Simulation summary

Within PET-OMat-S (machine-learned potential), YbAg2 in Fd-3m is found to have a longitudinal speed of sound in a polycrystal of 3.134 km/s, a transverse speed of sound in a polycrystal of 1.348 km/s and an elastic Debye temperature of 164.5 K.

Within PBEsol, orthorhombic Ni2Cu3 in Immm is found to have a longitudinal speed of sound in a polycrystal of 5.599 km/s, a transverse speed of sound in a polycrystal of 2.847 km/s and an elastic Debye temperature of 428.9 K.

Y3TiN in Pm-3m was studied in PBEsol, where its longitudinal speed of sound in a polycrystal equals 5.314 km/s, its transverse speed of sound in a polycrystal equals 2.933 km/s, its elastic Debye temperature equals 350.0 K and its spin polarisation near the Fermi level equals 14.39 %.

orthorhombic ordered In0.25Al0.75Sb0.25As0.75 in Pmm2 was studied in r2SCAN, where its longitudinal speed of sound in a polycrystal equals 5.132 km/s, its transverse speed of sound in a polycrystal equals 2.908 km/s and its elastic Debye temperature equals 325.9 K.

Within PET-OMat-S (machine-learned potential), cubic FeAg3 in Pm-3m (remark: not the ground state) is found to have a longitudinal speed of sound in a polycrystal of 3.556 km/s, a transverse speed of sound in a polycrystal of 1.285 km/s and an elastic Debye temperature of 169.9 K.

Within PET-OMat-S (machine-learned potential), cubic IrIn4 in Im-3m (lattice fixed to that of FeIn4) is found to have a longitudinal speed of sound in a polycrystal of 4.087 km/s, a transverse speed of sound in a polycrystal of 2.103 km/s and an elastic Debye temperature of 245.4 K.

cubic NaBaCdBi in F-43m was studied in MACE-MPA-0 (machine-learned potential), where its longitudinal speed of sound in a polycrystal equals 2.328 km/s, its transverse speed of sound in a polycrystal equals 1.154 km/s and its elastic Debye temperature equals 118.3 K.

Nb6FePd in Pm-3 was studied in PET-OMat-S (machine-learned potential), where its longitudinal speed of sound in a polycrystal equals 5.602 km/s, its transverse speed of sound in a polycrystal equals 2.729 km/s and its elastic Debye temperature equals 354.2 K.

cubic TiAl7 in Fm-3m was studied in EAM (force field), where its longitudinal speed of sound in a polycrystal equals 7.367 km/s, its transverse speed of sound in a polycrystal equals 3.859 km/s and its elastic Debye temperature equals 504.6 K.

rhombohedral Cr2CdC in R3m was studied in PBEsol, where its longitudinal speed of sound in a polycrystal equals 6.255 km/s, its transverse speed of sound in a polycrystal equals 3.639 km/s and its elastic Debye temperature equals 525.6 K.

Within PET-MAD-S 1.6 (machine-learned potential), cubic Ta6InBi in Pm-3 (remark: doubtful: the cell is unstable against strain in DFT) is found to have a longitudinal speed of sound in a polycrystal of 4.000 km/s, a transverse speed of sound in a polycrystal of 2.060 km/s and an elastic Debye temperature of 258.2 K.

Within r2SCAN, tetragonal Ta2FeCu in P4/mmm is found to have a longitudinal speed of sound in a polycrystal of 4.507 km/s, a transverse speed of sound in a polycrystal of 1.946 km/s and an elastic Debye temperature of 267.6 K.

Within MACE-MPA-0 (machine-learned potential), PtCo3Al4 in Im-3m is found to have a longitudinal speed of sound in a polycrystal of 6.157 km/s, a transverse speed of sound in a polycrystal of 3.264 km/s and an elastic Debye temperature of 469.0 K.

Within PET-OMAD-S (machine-learned potential), cubic SrPt4Sn in F-43m is found to have a longitudinal speed of sound in a polycrystal of 3.295 km/s, a transverse speed of sound in a polycrystal of 0.869 km/s and an elastic Debye temperature of 111.5 K.

Within PET-OMat-S (machine-learned potential), WPd7 in Fm-3m is found to have a longitudinal speed of sound in a polycrystal of 4.833 km/s, a transverse speed of sound in a polycrystal of 2.421 km/s and an elastic Debye temperature of 326.3 K.

Within PET-OMat-S (machine-learned potential), TaFeCo4 in F-43m is found to have a longitudinal speed of sound in a polycrystal of 5.101 km/s, a transverse speed of sound in a polycrystal of 2.585 km/s and an elastic Debye temperature of 375.1 K.

Within PET-MAD-S 1.6 (machine-learned potential), K2TaBr6 in Fm-3m is found to have a longitudinal speed of sound in a polycrystal of 2.410 km/s, a transverse speed of sound in a polycrystal of 1.317 km/s and an elastic Debye temperature of 138.1 K.

orthorhombic Rh5Ni in Cmmm (lattice fixed to that of Rh5Pt) was studied in r2SCAN, where its longitudinal speed of sound in a polycrystal equals 5.578 km/s, its transverse speed of sound in a polycrystal equals 3.186 km/s and its elastic Debye temperature equals 437.6 K.

PbO in Fm-3m (on the lattice of BaO) was studied in PBEsol, where its longitudinal speed of sound in a polycrystal equals 2.715 km/s, its transverse speed of sound in a polycrystal equals 1.552 km/s and its elastic Debye temperature equals 186.3 K.

cubic Mg2Al6N in Fm-3m was studied in PET-MAD-S 1.6 (machine-learned potential) (remark: doubtful: the cell is unstable against strain in DFT), where its longitudinal speed of sound in a polycrystal equals 5.353 km/s, its transverse speed of sound in a polycrystal equals 1.633 km/s and its elastic Debye temperature equals 220.3 K.

Within r2SCAN, Y4P3Bi in Pm-3m is found to have a longitudinal speed of sound in a polycrystal of 5.287 km/s, a transverse speed of sound in a polycrystal of 3.158 km/s and an elastic Debye temperature of 355.3 K.

cubic MoCu3Te4 in P-43m was studied in MACE-MPA-0 (machine-learned potential), where its longitudinal speed of sound in a polycrystal equals 2.768 km/s, its transverse speed of sound in a polycrystal equals 1.683 km/s and its elastic Debye temperature equals 186.2 K.

Within SevenNet-0 (machine-learned potential), cubic TaMoNiAl in F-43m is found to have a longitudinal speed of sound in a polycrystal of 4.892 km/s, a transverse speed of sound in a polycrystal of 1.778 km/s and an elastic Debye temperature of 244.3 K.

orthorhombic BeMg3TeS3 in Amm2 was studied in PBEsol, where its longitudinal speed of sound in a polycrystal equals 5.473 km/s, its transverse speed of sound in a polycrystal equals 2.676 km/s and its elastic Debye temperature equals 316.8 K.

Within PET-OMAD-S (machine-learned potential), cubic LiAu2Al in Fm-3m is found to have a longitudinal speed of sound in a polycrystal of 3.561 km/s, a transverse speed of sound in a polycrystal of 1.741 km/s and an elastic Debye temperature of 236.4 K.

tetragonal Fe2CdSi in P4/mmm was studied in r2SCAN (remark: doubtful: it relaxed to a cell whose proportions differ from the given one's by over 8%), where its longitudinal speed of sound in a polycrystal equals 4.869 km/s, its transverse speed of sound in a polycrystal equals 2.435 km/s and its elastic Debye temperature equals 341.5 K.

Within PET-OMat-S (machine-learned potential), L21 Co2FeGa is found to have a longitudinal speed of sound in a polycrystal of 5.956 km/s, a transverse speed of sound in a polycrystal of 3.146 km/s and an elastic Debye temperature of 461.3 K.

Within PET-OMat-S (machine-learned potential), cubic MgHf3N in Pm-3m is found to have a longitudinal speed of sound in a polycrystal of 4.696 km/s, a transverse speed of sound in a polycrystal of 2.610 km/s and an elastic Debye temperature of 331.4 K.

Within PBEsol, Ir2PtNi in Pmm2 is found to have a longitudinal speed of sound in a polycrystal of 5.138 km/s, a transverse speed of sound in a polycrystal of 2.766 km/s and an elastic Debye temperature of 386.3 K.

MgCrFe2B4 in Pmmm was studied in PBEsol, where its longitudinal speed of sound in a polycrystal equals 8.280 km/s, its transverse speed of sound in a polycrystal equals 4.967 km/s and its elastic Debye temperature equals 790.6 K.

Within AM05, cubic Ca2ZnGe in Fm-3m is found to have a longitudinal speed of sound in a polycrystal of 4.715 km/s, a transverse speed of sound in a polycrystal of 2.914 km/s and an elastic Debye temperature of 335.5 K.

orthorhombic Ni5Cu7 in Cmmm was studied in PBEsol, where its longitudinal speed of sound in a polycrystal equals 5.606 km/s, its transverse speed of sound in a polycrystal equals 2.841 km/s and its elastic Debye temperature equals 428.2 K.